Computed values

Si4GeSn3 (P2), neutral V(Ge) center, 32-atom cell, from the pure elements | AM05 (remark: doubtful: it includes the strain energy of another functional's geometry) | energy of formation 1.61 eV
cubic Laves phase HfNi2, Au(Ni) center, 1 in 16 | DFT (LDA) | DOS within ~0.4 eV of EF 0.805 states/eV per atom
CaPb3I8 (P-3m1), sheet, 1 layer | HSE06@PBE | ionization potential (IP) 6.81 eV
Cd8TeSe7 (P3m1) | DFT-PBEsol | harmonic mean of the directional hole effective masses 0.176 mₑ | Voigt–Reuss–Hill shear modulus 13.69 GPa | modulus of elasticity (Hill average) 37.66 GPa | maximum phonon frequency at Γ (simulation cell) 195.5 cm⁻¹ | alloy formation enthalpy from the P63mc parent compounds CdTe and CdSe 5.411 meV per atom | Voigt-Reuss-Hill Poisson ratio ν_VRH 0.376
MgCoGeO4 (Imma), neutral Mg(Co) center, 28-atom cell | hybrid DFT (HSE06) | calculated ε(lowest unoccupied) − ε(highest occupied) 3.312 eV | cell spin magnetic moment 3 μB | largest local spin magnetic moment μ_spin 2.498 μB
CoAgAl (P3m1), (11-20) surface, 4.2 Å film | DFT (r2SCAN) (remark: doubtful: it includes the strain energy of another functional's geometry) | γ_surf 1.39 J/m^2
cotunnite-type CaH2, Lu(Ca) center, 1 in 8 | MACE-MPA-0 (machine-learned potential) | substitution energy 0.25 eV
In2ICl, freestanding sheet | rSCAN | ionization potential (IP) 5.07 eV
In5GaP6 (P31m) | HSE06@PBE | calculated minimum direct band gap 1.291 eV
Al2SeS (R3m), freestanding sheet, 2 layers | r2SCAN+D3(BJ) | CBM depth below vacuum 4.02 eV
Ag6AsPS8 (Pm) | DFT-PBE (remark: doubtful: it includes the strain energy of another functional's geometry) | alloy formation enthalpy from the Pmn21 parent compounds Ag3PS4 and Ag3AsS4 1.132 meV per atom
2H-WS2 (P63/mmc), Cr substituting for W, 1 in 8 | B3LYP (remark: doubtful) | calculated widest band gap in the vicinity of the Fermi level 1.505 eV | calculated ε(lowest unoccupied) − ε(highest occupied) 1.505 eV; vs measured: undoped WS2 (2H, P63/mmc): band gap 1.3 eV (bulk)
SnSi3O8 (C2/m) | hybrid DFT (HSE06) | calculated E_gap 5.09 eV
Sn2S3Se (Ima2), neutral Sn interstitial, 24-atom cell, from the pure elements | PET-MAD-S 1.6+D3(BJ) (machine-learned potential) | energy of formation 0.73 eV
SnCSi6 (Pm) | DFT (LDA) | average volume per atom 18.3 Å³ per atom
CoNiGe2 (Pmc21), (010) surface, 17.9 Å film | PET-OMat-S (machine-learned potential) | γ_surf 1.77 J/m^2
LiAg2 (P-3m1), (0001) surface, 20.5 Å film | DFT-PBEsol | work function Φ 4.13 eV
RbLuOS (R3m), (11-20) surface, 5.5 Å film | DFT-PBE | mean NN distance 2.433 Å | slab thickness d between the centres of the outermost atoms 5.948 Å | separation of the closest pair of atoms 2.102 Å
GeSiO4 (C2221), (110) surface, 5.1 Å film | DFT-PBE | ionization potential (IP) 8.42 eV
hexagonal La2O3, (0001) surface, 6.2 Å film | PBE+D4 | ionization potential (IP) 5.62 eV
NbMoSe4 (Pmmn), freestanding sheet, 2 layers | PBE+D3(BJ) | work function Φ 5.50 eV
CdI2 (R-3m), freestanding sheet, 2 layers | PBE+D3(BJ) | mean NN distance 3.003 Å | distance between the outermost atomic planes 10.34 Å | mean layer spacing 6.864 Å
Ni2GeSi (P21/m) | DFT-PBE | lattice constant a 5.289 Å | b 3.408 Å | c lattice constant 5.766 Å | density 6.971 g/cc | mean NN distance 2.316 Å | ∠(a, c) of the conventional cell 90.03 °
CrMn2O6, substitutional vanadium impurity at the chromium site in a sheet, 1 in 4 | DFT-PBEsol | work function Φ 7.17 eV